DFT results

Formula; Space group; Method; Splitting of the top two valence bands [eV]
IrAg2NaCl6; R-3; r2SCAN; 0.03
YAcO2S; P4mm; r2SCAN; 0.00
cesium magnesium ferrocyanide; Fm-3m; r2SCAN; 0.00
tin difluoride; Cc; r2SCAN+rVV10; 0.42
Ba3P2S8; P21/c; r2SCAN+rVV10; 0.04
KNaY2F8; Pmmm; r2SCAN; 0.14
Bi2AlLi3; Ibam; r2SCAN; 0.20
AgGa2O6P; C2/c; r2SCAN; 0.01